With ωB97M-V//r2SCAN+rVV10, we obtain for the reaction Zr(hfac)4* → Zr vacancy + Zr(hfac)4(g) at a top Zr atom (originally bonded to 6 F; already out on the surface, 6.4 Å from its lattice site) on fluorinated monoclinic ZrO₂(-111) surface at a F coverage of 18.0 nm⁻² (on a reconstructed surface, cell area 1.33 nm²) (remark: not checked against measurements; crowded by its periodic images; the last uptake includes an O atom's return to its site; the surface has many rebuilt forms, and lower ones may exist; the surface is metastable, as it has a lower form) a ΔE_des of the etch product of 2.79 eV.
With r2SCAN+rVV10, we obtain for the reaction HfH3* + F* → HfH3F(g) at the added Hf atom (originally bonded to 6 F) on HfF₄(100) with one added HfF₄ unit (1.52 nm^2 surface supercell) (remark: not checked against measurements) a ΔE_des of the etch product of 2.88 eV.